Y3SiSe2 [Immm, orthorhombic], pair: Se Si | PET-MAD, in a cluster expansion on structures that the potential relaxed and DFT didn't | disordering temperature by a learned potential's cluster expansion: 620 K | temperature of full disorder by a learned potential's cluster expansion: 630 K | share of antisites at 1000 K by a learned potential's cluster expansion: 66.7 % | ordering energy by a learned potential's cluster expansion: 35 meV per atom
B2 FeCo | PET-OMATPES, in a cluster expansion on structures that the potential relaxed and DFT didn't | disordering temperature by a learned potential's cluster expansion: 1990 K | temperature of full disorder by a learned potential's cluster expansion: 2160 K | share of antisites at 1000 K by a learned potential's cluster expansion: 1.0 % | ordering energy by a learned potential's cluster expansion: 109 meV per atom
ZrTaB4 [P6/mmm], pair: Ta Zr | PET-MAD, in a cluster expansion on structures that the potential relaxed and DFT didn't (remark: for two elements that lie mostly apart) | disordering temperature by a learned potential's cluster expansion: 610 K | temperature of full disorder by a learned potential's cluster expansion: 650 K